Computed values

At the DFT (r2SCAN) level, WRuAl2 (Amm2) shows a D_calc of 9.709 g/cm3, a mean NN distance of 2.685 Å, an a-axis length of 4.430 Å, a b lattice parameter of 5.646 Å, a unit cell dimension c of 9.268 Å and a mean distance between the aluminum site and the 12 closest atoms of 2.737 Å. At the PET-OMat-S (machine-learned potential) level, AgTaSe3 (Cmcm) shows a GH of 27.12 GPa, a Hill-averaged Young's modulus of 71.61 GPa, a ν (Hill average) of 0.320, a polycrystalline longitudinal sound velocity of 3.572 km s⁻¹, a transverse elastic wave velocity in the polycrystal of 1.837 km s⁻¹ and a Debye temperature (elastic) of 219.5 K. At the PET-OMat-S (machine-learned potential) level, beta-silver cadmium iodide (I-42m) (+1.2% biaxial strain in the (100) plane) shows a V/N of 40.9 A^3/atom. According to DFT (r2SCAN), NbW3 (Immm) (at 2 GPa) has a V/N of 16.2 A^3/atom. According to PET-MAD-S 1.6+D3(BJ) (machine-learned potential), Fr3ScF6 (I4/m) has a V/N of 23.9 A^3/atom. According to mTASK, Be3Hg2Se3Te2 (Cm) has a harmonic average of the effective mass of holes over crystal directions of 0.496 m0. At the DFT (PBEsol) level, ordered Ta0.75Nb0.25W (Pmm2) shows a frequency of the lowest Γ-point optical mode (negative values denote imaginary frequencies) of 89.21 cm⁻¹, an electron-phonon coupling constant λ of 0.903 and a mean free path of electrons at 300 K of 2.085 nm. According to DFT (PBEsol), Ca2IrPt3 (R-3m) has a N(E) within ~0.2 eV of EF of 0.418 states/eV per atom, a GH of 77.93 GPa, a Hill-averaged Young's modulus of 201.4 GPa, a c11 of 268.5 GPa, a c12 of 105.3 GPa and a c13 of 103.2 GPa. At the PET-OMat-S (machine-learned potential) level, Nb3B4 (Immm) (+1.5% shear strain between [010] and [001]) shows a frequency of the lowest Γ-point optical mode (negative values denote imaginary frequencies) of 189.0 cm⁻¹. At the vdW-DF-cx level, CsAgF6 (R-3m) (at 1.5 GPa) shows a V/N of 16.8 A^3/atom. At the vdW-DF-C09 level, MnFe2Ni3 (P4/mmm) shows a N(E) within ~0.2 eV of EF of 1.022 states/eV per atom, a spin polarisation in the vicinity of the Fermi level of -64.61 % and a highest spin moment of any atom of 3.249 μB. According to DFT (r2SCAN), PbGe2Si5 (P3m1) has a formation energy from the elements of 0.17 eV per atom.